Computed values

Task: estimate the PBEsol result for InGaAl2P4 (space group Cm, No. 8) (-1.5% biaxial strain in the (001) plane).
Answer: strain energy 4.337 meV atom⁻¹ and mean in-plane normal stress in the tension-positive convention -2.181 GPa